First-principles data

1. CH₂CH₂OH adsorbed on Rh(111) with a precoverage of 3.0 CH₂CHCH₂ nm⁻², in-plane cell area 1.01 nm²: rev-vdW-DF2 q_ads (Bader) -0.23 e, adsorption-induced work function change 0.26 eV, highest harmonic vibrational frequency of the adsorbate 3207 cm⁻¹
2. N₂O adsorbed on Ir(111) with a precoverage of 7.8 CO nm⁻², in-plane cell area 1.03 nm²: rev-vdW-DF2 (remark: the layer rearranges into a higher form than its reference, and a lower one may exist) q_ads (Bader) -0.66 e, adsorption-induced work function change 0.17 eV, highest harmonic vibrational frequency of the adsorbate 1543 cm⁻¹
3. COOH adsorbed on Mo(110) with a precoverage of 2.7 N(CH₃)₂ nm⁻², in-plane cell area 1.12 nm²: rev-vdW-DF2 q_ads (Bader) -0.95 e, adsorption-induced work function change 0.07 eV, highest harmonic vibrational frequency of the adsorbate 3560 cm⁻¹
4. Ru(chd)(CO)3 adsorbed on Ru(10-15) precovered with 5.9 CO per nm², 1.69 nm² cell, chd: 1,3-cyclohexadiene: rev-vdW-DF2 q_ads (Bader) -0.92 e, adsorption-induced work function change -0.76 eV, highest harmonic vibrational frequency of the adsorbate 3123 cm⁻¹
5. adsorbed H₂ on the Al-terminated (100) surface of RuAl at a preadsorbed Al coverage of 14.9 atoms nm⁻², in-plane cell area 1.07 nm²: rev-vdW-DF2 (remark: the layer is metastable) q_ads (Bader) -0.02 e, adsorption-induced work function change -0.03 eV, highest harmonic vibrational frequency of the adsorbate 4260 cm⁻¹
6. SiCH₃ adsorbed on Al/Cu-terminated η2-CuAl (001) (b < c < a axis convention): rev-vdW-DF2 q_ads (Bader) -1.12 e, ΔΦ upon adsorption (1 adsorbate per 1.23 nm²) -0.01 eV, highest harmonic vibrational frequency of the adsorbate 3028 cm⁻¹